* amorphous Ga-Zn oxide (Ga:Zn = 1:1), Zn atom (bonded to 5 O; 3.28 Å from the defect) at interstitial H (charge -1; as H on metal; nearest metals Ga at 1.6 Å, Ga at 2.5 Å, Zn at 2.7 Å, Ga at 2.8 Å and Zn at 3.0 Å): LAK on r2SCAN geometries (remark: such values missed their lab check; a learned potential made the glass; usually not the lowest form at this charge; includes a lasting rearrangement of the glass) nuclear quadrupole coupling constant C_Q of ⁶⁷Zn 30.9 MHz
* amorphous Ga-Zn oxide (Ga:Zn = 1:2), Zn atom (bonded to 4 O; to 3 O without the defect; 2.57 Å from the defect) at interstitial H (charge -1; as a hydroxyl; nearest metals Zn at 2.4 Å, Zn at 2.6 Å, Zn at 2.6 Å, Zn at 2.6 Å and Zn at 2.7 Å): HSE06 on r2SCAN geometries (remark: such values missed their lab check; a learned potential made the glass; metals trap two of the electrons, and in HSE06 such forms are almost never as stable as charge +1; includes a lasting rearrangement of the glass) nuclear quadrupole coupling constant C_Q of ⁶⁷Zn -30.6 MHz
* amorphous In-Ga-Zn-O (In:Ga:Zn = 5:1:3), Zn atom (bonded to 3 O and 1 H; to 4 O without the defect; 1.84 Å from the defect) at an O vacancy with one H 3.0 Å away (charge -1; as H on metal; the missing O was bonded to 1 Ga and 2 Zn; the metals nearest to the vacant site are Ga at 1.6 Å, Zn at 1.7 Å, Zn at 2.0 Å, Zn at 3.0 Å and Zn at 3.2 Å): LAK on r2SCAN geometries (remark: such values missed their lab check; a learned potential made the glass; it may ionize in a larger cell; metals trap two of the electrons, and in HSE06 such forms are almost never as stable as charge +1) nuclear quadrupole coupling constant C_Q of ⁶⁷Zn 33.0 MHz
* amorphous In-Zn oxide (In:Zn = 1:1), Zn atom (bonded to 4 O; 3.23 Å from the defect) at an O vacancy holding one H (charge -1; as H on metal; the missing O was bonded to 3 In; nearest metals In at 2.1 Å, In at 2.2 Å, In at 2.3 Å, Zn at 3.1 Å and Zn at 3.2 Å): r2SCAN meta-GGA (remark: such values missed their lab check; a learned potential made the glass; it may ionize in a larger cell; metals trap two of the electrons, and in HSE06 such forms are almost never as stable as charge +1) nuclear quadrupole coupling constant C_Q of ⁶⁷Zn 18.3 MHz, η_Q 0.60
* amorphous In-Ga-Zn-O (In:Ga:Zn = 1:1:2), Zn atom (bonded to 4 O; 3.29 Å from the defect) at interstitial H (charge -1; as a hydroxyl; nearest metals Zn at 2.5 Å, Zn at 2.5 Å, Zn at 2.7 Å, Ga at 2.8 Å and In at 3.1 Å): HSE06 on r2SCAN geometries (remark: such values missed their lab check; a learned potential made the glass; it may ionize in a larger cell; metals trap two of the electrons, and in HSE06 such forms are almost never as stable as charge +1; includes a lasting rearrangement of the glass; the sign means little, as η is near 1) nuclear quadrupole coupling constant C_Q of ⁶⁷Zn -14.3 MHz
* amorphous In-Ga-Zn-O (In:Ga:Zn = 4:1:1), Zn atom (bonded to 4 O; 3.87 Å from the defect) at an O vacancy holding one H (charge +1; as H on metal; the missing O was bonded to 2 In, 1 Ga and 1 Zn; nearest metals Ga at 1.6 Å, Zn at 2.1 Å, In at 2.4 Å, In at 2.5 Å and Ga at 3.2 Å): HSE06 on r2SCAN geometries (remark: such values missed their lab check; a learned potential made the glass) nuclear quadrupole coupling constant C_Q of ⁶⁷Zn -21.3 MHz
* amorphous In-Ga-Zn-O (In:Ga:Zn = 2:1:3), Zn atom (bonded to 4 O at 1.95 to 2.21 Å), quenched, defect-free, sample ID 6: r2SCAN with semicore states (remark: such values missed their lab check; a learned potential made the glass) nuclear quadrupole coupling constant C_Q of ⁶⁷Zn 30.9 MHz
* amorphous In-Ga-Zn-O (In:Ga:Zn = 1:4:1), Zn atom (neighbours O at 1.93, 2.06, 2.08 and 2.10 Å; H at 1.68 Å; nearest metal Ga at 2.96 Å; 1.68 Å from the defect) at an O vacancy holding one H (charge -1; as H on metal; the missing O was bonded to 2 Ga and 1 Zn; nearest metals Ga at 1.5 Å, Ga at 1.5 Å, Zn at 2.1 Å, Zn at 3.5 Å and Zn at 3.6 Å): r2SCAN meta-GGA (remark: such values missed their lab check; a learned potential made the glass; metals trap two of the electrons, and in HSE06 such forms are almost never as stable as charge +1) nuclear quadrupole coupling constant C_Q of ⁶⁷Zn -8.6 MHz, η_Q 0.86
* indium zinc oxide (amorphous, 1 In per 2 Zn), Zn atom (bonded to 4 O; 3.01 Å from the defect) at an O vacancy (charge +2; the missing O was bonded to 1 In and 3 Zn; nearest metals Zn at 2.3 Å, In at 2.4 Å, Zn at 2.8 Å, Zn at 2.9 Å and Zn at 3.0 Å): HSE06 on r2SCAN geometries (remark: such values missed their lab check; a learned potential made the glass) nuclear quadrupole coupling constant C_Q of ⁶⁷Zn -18.8 MHz
* amorphous In-Ga-Zn-O (In:Ga:Zn = 5:1:6), Zn atom (bonded to 5 O; 2.75 Å from the defect) at an O vacancy with one H 2.4 Å away (charge -1; as H on metal; the missing O was bonded to 1 In and 2 Zn; the metals nearest to the vacant site are Zn at 1.5 Å, Zn at 1.6 Å, In at 2.4 Å, Zn at 2.8 Å and Zn at 2.9 Å): r2SCAN meta-GGA (remark: such values missed their lab check; a learned potential made the glass; it may ionize in a larger cell; metals trap two of the electrons, and in HSE06 such forms are almost never as stable as charge +1) nuclear quadrupole coupling constant C_Q of ⁶⁷Zn 21.2 MHz, η_Q 0.89
* amorphous Ga-Zn oxide (Ga:Zn = 5:1), Zn atom (bonded to 4 O; 3.58 Å from the defect) at an O vacancy holding one H (charge -1; as H on metal; the missing O was bonded to 3 Ga; nearest metals Ga at 1.6 Å, Ga at 1.7 Å, Ga at 2.2 Å, Ga at 3.2 Å and Ga at 3.3 Å): LAK on r2SCAN geometries (remark: such values missed their lab check; a learned potential made the glass; metals trap two of the electrons) nuclear quadrupole coupling constant C_Q of ⁶⁷Zn -26.2 MHz
* gallium zinc oxide (amorphous, 2 Ga per 1 Zn), Zn atom (bonded to 4 O; 3.97 Å from the defect) at interstitial H (charge -1; as a hydroxyl; nearest metals Ga at 2.5 Å, Zn at 2.5 Å, Zn at 2.5 Å, Ga at 3.0 Å and Ga at 3.0 Å): LAK on r2SCAN geometries (remark: such values missed their lab check; a learned potential made the glass; metals trap two of the electrons; includes a lasting rearrangement of the glass) nuclear quadrupole coupling constant C_Q of ⁶⁷Zn -21.4 MHz